{"formula": "A-lanthanum oxide", "case": "complex of Zr at the La position and a missing O atom, charge +2, spin 1/2, on the O site with 4 La at a mean 2.39 Å, about C3v symmetry, nucleus: La with 7 O at 2.35 to 2.79 Å, 3.72 Å from the atom with the most spin", "xc": "PBEsol on HSE06 geometries", "remark": "hardly checked against measurements for such a metal; the orbital term is left out, and may be large; the isotropic part lacks core polarization", "isotropic part of the ¹³⁹La hyperfine tensor [MHz]": 46.0, "b(¹³⁹La) (A∥ = a_iso + 2b) [MHz]": 3.57}